Calculated properties

- C12H14I2N2O8 (P-1): r2SCAN+rVV10 electrons per atom (filled shells, C 2p) 2.9, band centre from the valence band top (filled shells, C 2p) -4.09 eV, electrons per atom (filled shells, H 1s) 0.7, band centre from the valence band top (filled shells, H 1s) -4.82 eV, electrons per atom (filled shells, O 2p) 4.9, band centre from the valence band top (filled shells, O 2p) -1.38 eV
- CuMnTeO6 (Pc): r2SCAN+U electrons per atom (filled shells, Te 5p) 1.2, band centre from the valence band top (filled shells, Te 5p) -6.57 eV, electrons per atom (filled shells, O 2p) 5.0, band centre from the valence band top (filled shells, O 2p) -3.68 eV
- Cs3La2NpS6 (cesium lanthanum neptunium sulfide) (C2/m): r2SCAN+rVV10 electrons per atom (filled shells, Cs 5p) 6.0, band centre from the valence band top (filled shells, Cs 5p) -9.20 eV, electrons per atom (filled shells, La 5d) 1.7, electrons per atom (filled shells, La 4f) 0.2, band centre from the valence band top (filled shells, La 4f) -2.11 eV, electrons per atom (filled shells, Np 6d) 1.9
- CuNb4C2S4 (P3m1): r2SCAN+rVV10 electrons per atom (filled shells, Cu 3d) 9.7, band centre from the Fermi level (filled shells, Cu 3d) -3.12 eV, electrons per atom (filled shells, Nb 4d) 4.0, electrons per atom (filled shells, C 2p) 3.2, band centre from the Fermi level (filled shells, C 2p) -4.59 eV, electrons per atom (filled shells, S 3p) 4.5